DFT results

crystal	case	method	remark	quadrupole coupling C_Q of ¹⁷O [MHz]	field-gradient asymmetry η
amorphous In-Zn oxide (In:Zn = 2:1)	O atom (bonded to 2 In and 1 Zn at 1.97 to 2.21 Å), defect-free, quenched sample 1	r2SCAN meta-GGA	such values missed their lab check; a learned potential made the glass	-1.99	0.74